Simulation summary

## tetragonal AlGa3Au3CuTe8 (space group P-4)
r2SCAN meta-GGA results
bulk modulus B: 54 GPa

## Ca2GeSe3 (space group P-3m1)
r2SCAN+rVV10 results
bulk modulus B: 57 GPa